DFT results

Within r2SCAN + Landauer transport, Ag at the Σ5 (210)[001] symmetric tilt grain boundary in bcc Mo (substituted for Mo, areal solute concentration 1.13 atoms/nm²) (remark: this method missed its lab check on pure metals' clean boundaries; may not be converged) is found to have a change in specific resistance relative to the clean grain boundary of 0.053 fΩ m², a RA of 0.998 fΩ m², an average reflection probability R of 54.7 % and an area-normalized Landauer conductance of 0.5484 ×10¹⁵ S/m².
Within r2SCAN + Landauer transport, S at the Σ7 (321)[-111] symmetric tilt grain boundary in fcc Rh (substituting for Rh, 1.23 solute atoms per nm²) (remark: this method missed its lab check on pure metals' clean boundaries; may not be converged) is found to have a change in specific resistance relative to the clean grain boundary of 0.008 fΩ m², a RA of 0.511 fΩ m², an average reflection probability R of 54.2 % and an area-normalized Landauer conductance of 1.060 ×10¹⁵ S/m².
C interstitial at the asymmetric 86° (8 -9 1 5)/(4 -3 -1 -15) grain boundary in hcp Ru (MLFF-screened site, rank 8 out of 84 counting from the most stable, areal solute concentration 0.97 atoms/nm²) was studied in LAK + Landauer transport (remark: the same calculation in r2SCAN missed its lab check on pure metals' clean boundaries), where its change in specific resistance relative to the clean grain boundary equals 0.012 fΩ m², its RA equals 0.834 fΩ m², its mean electron reflectance with the (8 -9 1 5) grain as the incident side equals 54.9 %, its mean electron reflectance with the (4 -3 -1 -15) grain as the incident side equals 60.8 % and its area-normalized Landauer conductance equals 0.6933 ×10¹⁵ S/m².
S at the Σ13 (320)[001] symmetric tilt grain boundary in fcc Cu (substituting for Cu, 4.34 solute atoms per nm²) was studied in LAK + Landauer transport (remark: the same calculation in r2SCAN missed its lab check on pure metals' clean boundaries; the solute changed the boundary's structure; may not be converged), where its change in specific resistance relative to the clean grain boundary equals 0.629 fΩ m², its RA equals 0.749 fΩ m², its average reflection probability R equals 46.5 % and its area-normalized Landauer conductance equals 0.6214 ×10¹⁵ S/m².
Within LAK + Landauer transport, interstitial N at the Σ7 (321)[-111] symmetric tilt grain boundary in CsCl-type NiAl (3.26 solute atoms/nm²) (remark: the same calculation in r2SCAN missed its lab check on pure metals' clean boundaries; may not be converged) is found to have a change in specific resistance relative to the clean grain boundary of 0.524 fΩ m², a RA of 1.31 fΩ m², an average reflection probability R of 57.8 % and an area-normalized Landauer conductance of 0.4397 ×10¹⁵ S/m².
the S impurity in the coherent twin boundary (Σ3 [1-10](111) symmetric tilt) of FCC Ir (substituted for Ir, areal solute concentration 3.12 atoms/nm²) was studied in LAK + Landauer transport (remark: the same calculation in r2SCAN missed its lab check on pure metals' clean boundaries; may not be converged), where its change in specific resistance relative to the clean grain boundary equals 0.312 fΩ m², its RA equals 0.412 fΩ m², its average reflection probability R equals 43.3 % and its area-normalized Landauer conductance equals 1.052 ×10¹⁵ S/m².
the C interstitial at the asymmetric Σ75 (3 -4 0)/(2 -11 10) GB (θ = 52.2°) in CsCl-structured RuAl (MLFF-screened site, rank 65 out of 125 counting from the most stable, areal solute concentration 0.75 atoms/nm²) was studied in r2SCAN + Landauer transport (remark: this method missed its lab check on pure metals' clean boundaries), where its change in specific resistance relative to the clean grain boundary equals 0.089 fΩ m², its RA equals 1.43 fΩ m², its mean electron reflectance with the (3 -4 0) grain as the incident side equals 66.0 %, its mean electron reflectance with the (2 -11 10) grain as the incident side equals 66.1 % and its area-normalized Landauer conductance equals 0.4619 ×10¹⁵ S/m².
Within r2SCAN + Landauer transport, Al substituting for Ti at the (113) twin boundary in C54 TiSi2 (2.79 solute atoms per nm², with a the shortest axis and c the longest) (remark: this method missed its lab check on pure metals' clean boundaries; may not be converged) is found to have a change in specific resistance relative to the clean grain boundary of 0.39 fΩ m², a RA of 2.06 fΩ m², an average reflection probability R of 55.3 % and an area-normalized Landauer conductance of 0.2682 ×10¹⁵ S/m².